DFT results

zinc-blende CdTe, vacancy–phosphorus complex (V_{Te}–P_{Te}), charge +1, Cs symmetry, local vibrational mode: the 4th highest of 4 found about its light atoms, mostly of atoms other than the defect's P by DFT (r2SCAN) (remark: may lie within the host's longitudinal optical band) => harmonic vibrational frequency 163 1/cm
wurtzite GaN (P63mc), Al on Ga's site next to Be on Ga's site, charge 0, Cs symmetry, local vibrational mode: the 3rd highest of 8, in a phonon gap by HSE06 at r2SCAN's lattice (remark: its lab check passed, but had no case like this) => harmonic vibrational frequency 453 1/cm